Computed values

[DFT-PBEsol] CuNi2PdSc4 [R-3m, no. 166]: bulk modulus K = 115 GPa